Computed values

TASK gives L12 NbRu₃ (remark: not checked against measurements) a Fermi surface area (both spin channels included) of 63.2 Å⁻², a ⟨v_F⟩ of 6.87 ×10⁵ m/s and a density of states at the Fermi level of 0.960 states/(eV atom).
HSE06 predicts that Hf2Ni2Sn (P4/mbm) (remark: not checked against measurements; the lattice has imaginary phonons at 295 K in one or more functionals) has a Fermi surface area (both spin channels included) of 17.0 Å⁻², a ⟨v_F⟩ of 6.57 ×10⁵ m/s and a density of states at the Fermi level of 0.280 states/(eV atom).
HSE06 predicts that AgAuZn2 (Fm-3m) (remark: not checked against measurements) has a Fermi surface area (both spin channels included) of 36.0 Å⁻², a ⟨v_F⟩ of 16.7 ×10⁵ m/s and a density of states at the Fermi level of 0.209 states/(eV atom).
TASK predicts that ZrNiGa (No. 189) (remark: not checked against measurements; the lattice has imaginary phonons at 295 K in one or more functionals) has a Fermi surface area (both spin channels included) of 12.1 Å⁻², a ⟨v_F⟩ of 4.71 ×10⁵ m/s and a density of states at the Fermi level of 0.253 states/(eV atom).
r2SCAN predicts that S-Al₂CuMg (remark: not checked against measurements) has a Fermi surface area (both spin channels included) of 25.2 Å⁻², a ⟨v_F⟩ of 10.6 ×10⁵ m/s and a density of states at the Fermi level of 0.264 states/(eV atom).
RPBE predicts that Re₃B (No. 63) (remark: not checked against measurements; the lattice has imaginary phonons at 295 K in one or more functionals) has a Fermi surface area (both spin channels included) of 32.3 Å⁻², a ⟨v_F⟩ of 4.81 ×10⁵ m/s and a density of states at the Fermi level of 0.602 states/(eV atom).
RPBE predicts that hcp Ru (No. 194) (remark: not checked against measurements) has a Fermi surface area (both spin channels included) of 65.0 Å⁻², a ⟨v_F⟩ of 7.01 ×10⁵ m/s and a density of states at the Fermi level of 0.847 states/(eV atom).
RPBE gives CaPd₅ (No. 191) (remark: not checked against measurements) a Fermi surface area (both spin channels included) of 30.7 Å⁻², a ⟨v_F⟩ of 4.39 ×10⁵ m/s and a density of states at the Fermi level of 0.993 states/(eV atom).